| Crystal | Symmetry | Case | Method | Result |
|---|---|---|---|---|
| wolfram | Pm-3n | one phosphorus atom captured by a single vacancy, lowest-energy W site, P coordinated by 10 W | r2SCAN | ħω_min of the three P normal modes (frozen host) 17 meV; P vibrational energy ħω (middle of three modes, frozen host lattice) 25 meV; highest vibrational mode energy ħω of P (host atoms fixed) 48 meV |
| NbSi2 | P6222 | P migration by the interstitial mechanism, on the way P takes a site of Si and pushes that atom out, at the highest saddle for diffusion in three dimensions, P next to 4 Si and 4 Nb, host Si displaced off the lattice sites | r2SCAN | vibrational quantum of P for the lower of two modes orthogonal to the reaction coordinate (rigid host) 42 meV; higher vibrational energy ħω of P perpendicular to the migration path (host atoms fixed) 48 meV |